First-principles data

Sr16Cu8O23 (P-1), (010) surface, ending in O (out of SrO) over Cu, Sr (out of SrO), O (out of SrO), O, Sr, O, Sr (out of SrO) and Cu / r2SCAN / offset of the empty surface band minimum below the bulk CBM: 0.10 eV / isotropic part of the surface stress tensor (positive for tension): 0.0 N/m
CaSiP$_{2}$(110) surface (I-42d), P termination above CaSi / r2SCAN / offset of the empty surface band minimum below the bulk CBM: 0.48 eV / isotropic part of the surface stress tensor (positive for tension): 1.1 N/m
Bi$_{6}$ZnO$_{8}$(SO$_{4}$)$_{2}$(100) surface (C2), O termination above O / r2SCAN / offset of the empty surface band minimum below the bulk CBM: 0.28 eV / isotropic part of the surface stress tensor (positive for tension): 0.9 N/m
lisiguangite (BiCuPtS$_{3}$), (010) face, BiCuPtS$_{3}$ termination above BiCuPtS$_{3}$ / r2SCAN / offset of the empty surface band minimum below the bulk CBM: 0.32 eV / isotropic part of the surface stress tensor (positive for tension): 0.8 N/m